Computed values

| crystal | symmetry | case | theory | remark | result |
|---|---|---|---|---|---|
| hydrogen-terminated silicon (111) with one Si-H bond per top-layer atom | - | etch step (*Si)3SiH + I(g) → (*Si)3Si• + HI(g) (I• taking H), cell area 1.15 nm² | HSE06-D3(BJ)//r2SCAN+rVV10 with a ωB97M-V cluster correction | r2SCAN+rVV10 missed its lab check on barriers; semilocal DFT tends to lower or remove radicals' barriers; the product is barely a minimum; the saddle may be that of another motion | activation energy of the reverse reaction starting from the adsorbed products 0.04 eV |
| otherwise H-covered 4H-SiC(0001) with bilayer steps | - | reaction SiH2(g) → SiH2* (addition to dangling bonds; the Si atom bridges the two sites) at an atom of a step's edge and the lower terrace's nearest (bare C and bare Si), 2.62 nm² cell | rev-vdW-DF2//r2SCAN+rVV10 | not checked against measurements; a structure isn't fully relaxed | product energy referenced to the separated reactants -5.17 eV |
| amorphous Al2O3 surface with OH at an areal density of 7.2 nm⁻² | - | surface O atom (bonded to H and 2 Al; donating an H bond to O; 2.5 Å below the adsorbate-free surface's top heavy atom) beside reacted PCl3 (split into Cl2P (on O) and HCl (with H from the slab, with no bond to the surface)), surface coverage 0.90 nm⁻² | r2SCAN ΔSCF on r2SCAN+rVV10 geometries | its lab check passed, but had no case like this; one small patch, and a learned potential made the glass; the surface is metastable, as it has a lower form; other products may be lower | BE(O 1s) relative to E_vac of the surface prior to adsorption (single-line experimental calibration) 537.85 eV; ΔEB(O 1s) relative to the substrate line 1.82 eV; O 1s initial-state shift vs. the substrate line 1.28 eV; final-state (screening) contribution to the O 1s binding energy shift from the substrate line 0.54 eV |
| a-InGaZnO4 at a low density of 5.53 g/cm³ | - | O atom (bonded to 1 In, 2 Ga and 1 Zn at 1.83 to 2.46 Å), undefected host, quenched structure no. 6 | r2SCAN meta-GGA | such values missed their lab check; a learned potential made the glass | C_Q (e²qQ/h) of ¹⁷O 4.48 MHz; η (EFG) 0.27 |
| a-In-Ga-Zn-O (In:Ga:Zn = 2:2:1) containing an H_i defect | - | simulation cell of 168 atoms, sample ID 7 | r2SCAN + transition-state theory | a learned potential made the glass; the activation energy is too high, to judge by measurements | diffusion activation energy of the defect (charge state +1, 100–400 °C) 1.17 eV; log10 of the diffusion pre-exponential factor D0 in cm²/s, charge state +1, 100 to 400 °C -1.4 |
| gaseous CF3Cl | - | name: chlorotrifluoromethane | ωB97M-V//ωB97X-D3(BJ) | not checked against measurements | adiabatic electron affinity (anion strongly elongated) 0.36 eV; vertical detachment energy of the anion (strongly elongated geometry) 3.21 eV |
| uncoated TiN(100) substrate | - | ordered monolayer of the thiol C12H26S (R-SH → RS* + ½ H2, R = dodecyl), areal density 3.74 nm⁻², 1-molecule supercell | rev-vdW-DF2 | this kind of calculation missed its lab check | adlayer thickness from the outermost atom of the uncoated surface to that of the adsorbates, disregarding hydrogen 11.4 Å |
| amorphous SiO2 slab terminated with OH at an areal density of 4.1 nm⁻² | - | etch step (*O)2SiF2 + CH3F(g) → (*O)SiF3 + *OCH3 (CH3F breaking the Si-O back bond; once the site has reacted with 1 HF), Si site with initial bond lengths Si-F 1.57, 1.58 Å and Si-O 1.60, 1.61 Å, breaking the 1.61 Å bond, 1.45 nm² cell | transition-state theory on HSE06-D3(BJ)//r2SCAN+rVV10 with a CCSD(T) cluster correction | r2SCAN+rVV10 missed its lab check on barriers; one patch of a glass that a learned potential made; one site of one small amorphous model; the surface is metastable, as it has a lower form | log10 of the elementary-step rate per free surface site in s⁻¹ from the gas at p = 1 Torr and T = 25 °C -36.6; log10 of the elementary-step rate per free surface site in s⁻¹ from the gas at p = 1 Torr and T = 250 °C -20.2; log10 of the elementary-step rate per free surface site in s⁻¹ from the gas at p = 1 Torr and T = 600 °C -11.2; log10(k/s⁻¹) for barrier crossing from the adsorbed state at 25 °C -31.8; log10(k/s⁻¹) for barrier crossing from the adsorbed state at 250 °C -13.3; log10(k/s⁻¹) for barrier crossing from the adsorbed state at 600 °C -3.4 |
| Zr | No. 194 | Fe replacing Zr at the I2 fault, (0001) plane, | RPBE on r2SCAN geometries | not checked against measurements | ΔE_seg (site adjacent to the fault plane, nearest position, negative = segregation favored) -0.080 eV; segregation energy at the lowest-energy site near the fault (negative = bound) -0.108 eV |
| stack of Al-doped HfO2/SiO2 on Si(001) | - | interface 2, the first interface of SiO2 with HfO2 | r2SCAN meta-GGA | one small model of the interface; the same calculation in HSE06 missed its lab check | EV(a-SiO2) − EV(a-HfO2) -0.30 eV; conduction band offset (CBO) of amorphous HfO2 relative to amorphous SiO2, positive if the HfO2 CBM is higher -1.62 eV |
| amorphous ternary oxide containing indium and gallium in a mole ratio of 1 to 2 | - | Ga atom (bonded to 4 O; 3.27 Å from the defect) at interstitial H (charge -1; as H on metal; nearest metals Ga at 1.5 Å, Ga at 2.1 Å, In at 2.8 Å, Ga at 2.8 Å and In at 2.9 Å) | LAK on r2SCAN geometries | such values missed their lab check; a learned potential made the glass; usually not the lowest form at this charge | C_Q(⁷¹Ga) 13.7 MHz |
| the gas-phase reaction InH2(OiPr) → InH2 + OiPr | - | - | ωB97M(2)//PBE0-D3(BJ) | not checked against measurements | bond dissociation enthalpy at 298 K 341.8 kJ/mol |
| AlN | - | H–Zn defect pair (H_i–Zn_Al), lowest-energy configuration for each charge state | DD-r2SCAN | not checked against measurements | transition level ε(0/+) measured from the VBM 0.53 eV; d(ET − EV)/dp, +1/0 level -4 meV/GPa; rate of change with pressure of EC − ET for the (+1/0) level 48 meV/GPa |
| Ru(0001)-(2×2) with 0.25 ML of O in hcp sites | - | C atom (bonded to 3 H and C; one of 3 alike) of intact adsorbed NEt3, surface coverage 0.99 nm⁻² | r2SCAN ΔSCF on r2SCAN+rVV10 geometries | not checked against measurements | initial-state part of the C 1s shift (relative to C bonded to 3 H and C in gaseous NEt3, after adding the adsorbate-free surface's work function) 1.21 eV |
| Pca2₁ Hf0.5Zr0.5O2 with In on 12.5% and Nb on 12.5% of the cation sites | - | unstressed, one Hf12Zr12In4Nb4O64 SQS, uniform polarization inversion, SA-type oxygen displacement across the cation planes, Pbcm structure on the path | r2SCAN+rVV10 | - | mean anion displacement relative to the cations 0.697 Å; path-averaged Z* per anion -2.02 e |
| gaseous AsHF⁺ | - | singlet, cation of: fluorohydridoarsenic | ωB97X-D3(BJ) | - | Hirshfeld charge q(As) 0.98 e; Hirshfeld charge q(H) 0.07 e; Hirshfeld charge q(F) -0.05 e |
| process MoCl3(g) + e⁻ → MoCl2(g) + Cl⁺(g) + 2e⁻ | - | - | ωB97M-V//ωB97X-D3(BJ) | not checked against measurements | Eth (thermochemical, 0 K) 16.92 eV |
| O vacancy near the a-Al2O3/ZnO(11-20) interface | - | 0.5 Å into the ZnO from interface 1, total charge +1, reaction: H in the O vacancy → the vacancy + H on a nearby anion | r2SCAN meta-GGA | one path at one site in one model; not checked against measurements | forward barrier height 1.69 eV; activation energy for the reverse reaction, Ea,r 0.64 eV; EFS − EIS 1.05 eV |
| interfacial B in the Mo(110)/Si3N4(0001) coincidence interface (beta polymorph of Si3N4) | - | 1.05 nm² of interface per solute atom, surface cell ratio 15:2, relative rotation 19.5°, residual Si3N4 strain 3.6% / 1.5% | DFT (PBEsol) | not checked against measurements; an idealized interface, with no sites tried inside the Si3N4 | minimum segregation energy over all sites, relative to an interstitial site in bulk Mo (negative if bound) -1.47 eV |
| one Rh atom on suspended single-layer 1H-MoS2 with a vacancy cluster of one Mo plus three nearest-neighbour S atoms, cut from the top face | - | - | HSE06+rVV10 on r2SCAN+rVV10 geometries | the same calculation in r2SCAN+rVV10 missed its lab check; the top is a crossing of two electronic states | relative energy of the permeation transition state (reference: isolated atom) -6.01 eV; energy at the top of the pass-through path measured from the adatom state on the pristine monolayer -3.37 eV |
| the reaction Ir(CH2CHCH2)(CO)2* → Ir(CH2CHCH2)(CO)* + CO* on Ir(211) | - | - | optB88-vdW//rev-vdW-DF2 | the same calculation in rev-vdW-DF2 missed its lab check | activation energy from the adsorbed reactant 0.03 eV |
| interface between SiO2 and Si(111) | - | Si dangling bond (backed by three Si, a centre of the Pb family) near the interface, at a depth of 1.1 Å in the Si from interface 1 | HSE06 hybrid DFT | one site in one model; this method failed its lab check | charge transition level above the Si VBM for +1 → 0, at the fixed geometry of the initial charge state 0.39 eV; relaxation energy after the vertical transition from charge +1 to 0 0.24 eV; charge transition level above the Si VBM for 0 → +1, at the fixed geometry of the initial charge state -0.14 eV; relaxation energy after the vertical transition from charge 0 to +1 0.29 eV; ΔQ = (Σ mi ΔR_i²)^½ between charge states +1 and 0 2.3 amu^½ Å |
| HF-assisted hydrolysis of the Si-Cl bond of SiH2(SiH3)-Cl (cluster model of halogen-etched Si) in water | - | microsolvated by 3 extra waters, 1 mol/L etchant, associative route | LC-ωPBE-D3(BJ)/SMD//B3LYP-D4 | this method missed its lab check | Gibbs free energy of association of the separated reactants into the reactant complex at 25 °C 29.4 kJ/mol; Gibbs free energy of the intermediate (adduct) relative to the separated reactants at 25 °C 24.1 kJ/mol; ΔG‡ of the second TS (Si–Cl scission with H transfer, 25 °C) measured from the separated reactants 31.4 kJ/mol; free energy of the product complex with respect to the isolated reactants at 25 °C 15.0 kJ/mol |
| wurtzite BeO | P63mc | B on Be's site next to interstitial H, charge -2, C1 symmetry, local vibrational mode: the 2nd highest of 3, a bend or wag of H across its bond to B | PBEsol at r2SCAN's lattice | - | harm. freq. 1264 cm^-1 |